Formula, Symmetry, Functional, Bulk elastic modulus [GPa]
Ca₃Se₄Sn, "Pm3̄m, no. 221", r2SCAN meta-GGA, 53
CrOs₂S₈W₅, "P1, no. 1", MACE-MPA-0 (machine-learned potential), 146
BaFe₂Si₂, "I4/mmm, no. 139", PET-OMat-S (machine-learned potential), 67
Ca5Ag4Zn, P4/mmm, DFT (PBEsol), 41
Al₂SSe₂, "Imm2, no. 44", DFT (PBEsol), 31
AgBa₂NRh, "P4/mmm, no. 123", PET-OMat-S (machine-learned potential), 53
Co₃Fe₃Mn, "Fmm2, no. 42", DFT (PBEsol), 215
AuGeSrZn₂, "Fmm2, no. 42", DFT (PBEsol), 74
AlGa₂Hf₂, "Fdd2, no. 43", DFT (PBEsol), 129
HfO₄V, "P2₁/c, no. 14", DFT (PBEsol), 218
Cr₃Rh₄, "C2/m, no. 12", MACE-MPA-0 (machine-learned potential), 183
C₇Sn, "P4̄3m, no. 215", DFT (PBEsol), 283
AuBa₄Pd, "C2/c, no. 15", DFT (PBEsol), 14
AgF₆K, "R3̄m, no. 166", DFT-LDA, 40
AlPt₅, "C2/m, no. 12", EAM (force field), 251
Hf3NbCN2, I4mm, MACE-MPA-0 (machine-learned potential), 237